First-principles data

monoclinic InAgHf$_{4}$(100) slab [C2/m, monoclinic], film 11.6 angstroms in thickness by DFT (PBE) => average distance from each atom to its closest neighbor 2.992 Å, slab thickness d between the centres of the outermost atoms 9.687 Å, minimum atomic pair distance r$_{min}$ 2.936 Å
monoclinic Bi$_{2}$Y$_{2}$Se$_{3}$Te$_{3}$ [Cm, monoclinic] by PBE+D3(BJ) => atomic volume 30.4 Å3/atom
rhombohedral InGaO$_{3}$(0001) slab [R$\bar{3}$, rhombohedral], film 4.7 angstroms in thickness by DFT (PBEsol) => surface energy 1.28 J/m²
orthorhombic PtCoFe$_{2}$(010) slab [Immm, orthorhombic], film 6.4 angstroms in thickness by DFT (PBE) => surface energy 1.91 J/m²
SnCSi6 [R3m], (11-20) surface, 11.3 Å film by DFT (PBE) => surface energy 0.82 J/m²
trigonal Ga$_{2}$AlIn$_{9}$Se$_{12}$ [P31m, trigonal] by PBE+D3(BJ) => hole effective mass (harmonic mean over directions) 0.158 m_0, enthalpy of mixing ΔH$_{mix}$ from the P3m1 end members In$_{3}$GaSe$_{4}$ and In$_{3}$AlSe$_{4}$ -1.352 meV atom⁻¹
fluorite CdF$_{2}$(111) slab, film 12.7 angstroms in thickness by PBEsol+D3(BJ) => ionization potential 8.32 eV [lab value: CdF2 (Fm-3m): ionisation energy = 11.7 eV (photoemission threshold, UPS)]
rhombohedral Sb$_{2}$Te$_{3}$ [R$\bar{3}$m, rhombohedral], 2D form, 3 monolayers by PBE+D3(BJ) => electron affinity χ 4.29 eV
WMo2 [Cmmm] by DFT-LDA => atomic volume 15.1 Å3/atom
hexagonal ordered In$_{0.5}$Ga$_{0.5}$Se [P6$_{3}$mc, hexagonal], (0001) biaxial strain, ε$_{∥}$ = -1.5% by HSE06+D3(BJ) => calculated widest gap in the density of states around E$_{F}$ 1.545 eV, calculated ε(lowest unoccupied) − ε(highest occupied) 1.545 eV
rhombohedral NiCoSi$_{4}$(11$\bar{2}$0) slab [R$\bar{3}$m, rhombohedral], film 5.7 angstroms in thickness by DFT (PBEsol) => average distance from each atom to its closest neighbor 2.290 Å, slab thickness d between the centres of the outermost atoms 3.813 Å, minimum atomic pair distance r$_{min}$ 2.273 Å
rhombohedral AlInMgO$_{4}$(11$\bar{2}$0) slab [R3m, rhombohedral], film 6.6 angstroms in thickness by DFT (PBE) => ionization potential 5.84 eV
Al5InP4As2 [Cm] by DFT (PBE) => E$_{form}$ -0.51 eV atom⁻¹
2H-Au(0001) slab, film 12.0 angstroms in thickness by EAM (force field) => surface energy 1.19 J/m² [lab value: Au (Fm-3m): mean surface energy = 1.39 J/m² (polycrystal)]
rhombohedral YNaS$_{2}$(11$\bar{2}$0) slab [R$\bar{3}$m, rhombohedral], film 5.9 angstroms in thickness by r2SCAN meta-GGA => electron affinity χ 2.67 eV
orthorhombic BN [Fmm2, orthorhombic], neutral hydrogen interstitial (H$_{i}$), 24-atom supercell by rev-vdW-DF2 => maximum displacement of a host atom from its unrelaxed position 0.351 Å
ilmenite-type NbNaO$_{3}$(10$\bar{1}$1) slab, film 8.9 angstroms in thickness by DFT (PBE) => average distance from each atom to its closest neighbor 1.966 Å, slab thickness d between the centres of the outermost atoms 8.458 Å, minimum atomic pair distance r$_{min}$ 1.775 Å
epsilon-Ti$_{2}$N [P4$_{2}$/mnm, tetragonal] by revPBE => mean density of states in a window of roughly ±0.4 eV centred on E$_{F}$ 0.523 states/eV per atom
tetragonal InAgTi$_{2}$(110) slab [P4mm, tetragonal], film 7.0 angstroms in thickness by DFT-LDA => average distance from each atom to its closest neighbor 2.727 Å, slab thickness d between the centres of the outermost atoms 5.224 Å, minimum atomic pair distance r$_{min}$ 2.602 Å
alpha-cristobalite SiO2 [P41212], neutral Si vacancy, 24-atom cell by DFT (PBEsol) => calculated widest gap in the density of states around E$_{F}$ 3.808 eV, calculated ε(lowest unoccupied) − ε(highest occupied) 0.909 eV [lab value: undoped SiO2 (amorphous, fused silica): band gap = 8.9 eV]
trigonal ordered Ga$_{0.75}$Al$_{0.25}$P [P3m1, trigonal], neutral vacancy on the phosphorus sublattice (V$_{P}$) (site 2 of 4), vs. pure elements, 32 atoms/cell by DFT (PBE) => energy of formation 3.07 eV
TaMoSe4 [P-6m2], Bi substituting for Se (next to 3 Mo), 1 in 16 by PET-OMat-S (machine-learned potential) (remark: doubtful: it includes the strain energy of another functional's geometry) => substitution energy E$_{sub}$ 1.65 eV
cubic BaZrO3 [Pm-3m], N substituting for O, 16.7% N by DFT (PBEsol) => calculated widest gap in the density of states around E$_{F}$ 1.709 eV, calculated ε(lowest unoccupied) − ε(highest occupied) 0.000 eV [lab value: undoped BaZrO3 (cubic perovskite, Pm-3m): band gap = 5.3 eV]
monoclinic GaIn$_{3}$Te$_{2}$Se$_{2}$(100) slab [C2, monoclinic], film 8.2 angstroms in thickness by DFT-LDA (remark: doubtful: the cells may differ in a second way, such as a distortion that only some of them made, so their differences needn't come from the stated change) => calculated E$_{g}$ 0.50 eV